Calculated properties

With rev-vdW-DF2, we obtain for the reaction Ru(acac)3* → Ru(acac)2* + acac* on Ru(10$\bar{1}$5) predosed with 1.2 acac per nm² (1.69 nm² cell, acac: acetylacetonate) (remark: the barrier may be far too high, as the path may not begin at the reactant's lowest pose) a breaking Ru-O bond distance at the TS of 2.74 Å, a magnitude of the TS imaginary frequency with the slab atoms held fixed of 110 cm⁻¹, a Q$_{ads}$^TS (Bader, net) of -1.62 e and a zero-point energy contribution to the forward activation barrier of -0.06 eV.
Calculations on the reaction Ru(acac)2(CO)2* → Ru(acac)(CO)2* + acac* on Al-terminated RuAl(100) precovered with 22.3 Ru per nm² (1.61 nm² cell, acac: acetylacetonate) with rev-vdW-DF2 (remark: the program warned about an electronic state; the search may have missed a lower arrangement of the layer; DFT didn't follow the whole path) yield a breaking Ru-O bond distance at the TS of 2.09 Å, a magnitude of the TS imaginary frequency with the slab atoms held fixed of 20 cm⁻¹, a Q$_{ads}$^TS (Bader, net) of -1.10 e and a zero-point energy contribution to the forward activation barrier of -0.06 eV.